Simulation summary

Zr4CN3 in Pm-3m by r2SCAN => zz component of the C electric-field-gradient tensor in its principal axis system 0.00 ×10²¹ V/m², zz component of the N electric-field-gradient tensor in its principal axis system 0.22 ×10²¹ V/m², ηQ(N) 0.00, magnitude of CQ(N) 0.110 MHz, position of the highest-frequency peak in the nitrogen NQR spectrum 0.082 MHz
BaGa3Ge in I4mm by r2SCAN => barium 5d density of states at the Fermi energy per eV per barium atom 0.16, gallium 4s density of states at the Fermi energy per eV per gallium atom 0.054, gallium 4p density of states at the Fermi energy per eV per gallium atom 0.16, germanium 4s density of states at the Fermi energy per eV per germanium atom 0.022, germanium 4p density of states at the Fermi energy per eV per germanium atom 0.12